DFT results

triclinic AgSO4 (silver(II) sulfate) [P-1] by r2SCAN meta-GGA => max. phonon frequency 1141 cm⁻¹, highest zone-center longitudinal optical phonon frequency 1141 cm⁻¹
triclinic Ni9O10 [P-1] by r²SCAN+U => max. phonon frequency 596 cm⁻¹, highest zone-center longitudinal optical phonon frequency 580 cm⁻¹, mean phonon frequency 342 cm⁻¹, Debye temperature from the mean lattice vibrational frequency 656 K, widest gap in the phonon density of states 9 cm⁻¹, E_ZPE 63.6 meV atom⁻¹
tetragonal CaC4O4 (calcium squarate) [I41/amd] by r2SCAN meta-GGA => max. phonon frequency 2279 cm⁻¹, mean phonon frequency 608 cm⁻¹, Debye temperature from the mean lattice vibrational frequency 1167 K, widest gap in the phonon density of states 618 cm⁻¹, E_ZPE 113.1 meV atom⁻¹, specific heat capacity at constant volume c_V (T = 298 K) 0.910 kJ/(kg K)
ZnPdO3 [R-3] by r2SCAN meta-GGA => max. phonon frequency 658 cm⁻¹, highest zone-center longitudinal optical phonon frequency 646 cm⁻¹, mean phonon frequency 368 cm⁻¹, Debye temperature from the mean lattice vibrational frequency 707 K, widest gap in the phonon density of states 89 cm⁻¹, E_ZPE 68.5 meV atom⁻¹
rhombohedral CoMn2O6Ti [R3] by r²SCAN+U => max. phonon frequency 676 cm⁻¹, highest zone-center longitudinal optical phonon frequency 670 cm⁻¹, mean phonon frequency 362 cm⁻¹, Debye temperature from the mean lattice vibrational frequency 694 K, widest gap in the phonon density of states 25 cm⁻¹, E_ZPE 67.2 meV atom⁻¹
cubic MoZn6 [Fm-3m] by r2SCAN meta-GGA => max. phonon frequency 252 cm⁻¹, mean phonon frequency 148 cm⁻¹, Debye temperature from the mean lattice vibrational frequency 283 K, widest gap in the phonon density of states 0 cm⁻¹, E_ZPE 27.5 meV atom⁻¹, specific heat capacity at constant volume c_V (T = 298 K) 0.341 kJ/(kg K)
triclinic As2AuF12 [P-1] by r²SCAN+rVV10 => max. phonon frequency 782 cm⁻¹, highest zone-center longitudinal optical phonon frequency 782 cm⁻¹, mean phonon frequency 334 cm⁻¹, Debye temperature from the mean lattice vibrational frequency 640 K, widest gap in the phonon density of states 97 cm⁻¹, E_ZPE 62.1 meV atom⁻¹
monoclinic manganese metavanadate by r²SCAN+U => max. phonon frequency 947 cm⁻¹, highest zone-center longitudinal optical phonon frequency 947 cm⁻¹, mean phonon frequency 394 cm⁻¹, Debye temperature from the mean lattice vibrational frequency 755 K, widest gap in the phonon density of states 0 cm⁻¹, E_ZPE 73.2 meV atom⁻¹
monoclinic Mn2O7Ta2 [C2/m] by r²SCAN+U => max. phonon frequency 984 cm⁻¹, highest zone-center longitudinal optical phonon frequency 984 cm⁻¹, mean phonon frequency 341 cm⁻¹, Debye temperature from the mean lattice vibrational frequency 653 K, widest gap in the phonon density of states 130 cm⁻¹, E_ZPE 63.3 meV atom⁻¹
AgInSnSe4 [Imma] by r²SCAN+rVV10 (remark: may be too low, without LO-TO splitting) => max. phonon frequency 232 cm⁻¹
monoclinic F4Na2OV [C2/c] by r²SCAN+U => max. phonon frequency 1046 cm⁻¹, highest zone-center longitudinal optical phonon frequency 1045 cm⁻¹, mean phonon frequency 291 cm⁻¹, Debye temperature from the mean lattice vibrational frequency 559 K, widest gap in the phonon density of states 391 cm⁻¹, E_ZPE 54.1 meV atom⁻¹
tetragonal Ba6HORb2Sb5 [I4/mcm] by r²SCAN+rVV10 => max. phonon frequency 988 cm⁻¹, highest zone-center longitudinal optical phonon frequency 988 cm⁻¹, mean phonon frequency 129 cm⁻¹, Debye temperature from the mean lattice vibrational frequency 247 K, widest gap in the phonon density of states 492 cm⁻¹, E_ZPE 24.0 meV atom⁻¹